Calculated properties

In<sub>2</sub>GaAlSb<sub>3</sub>As (P1) by SCAN (remark: doubtful: it includes the strain energy of another functional's geometry) => ΔE<sub>mix</sub> vs. Cm In<sub>3</sub>AlSb<sub>3</sub>As and Cm Ga<sub>3</sub>AlSb<sub>3</sub>As 1.785 meV/atom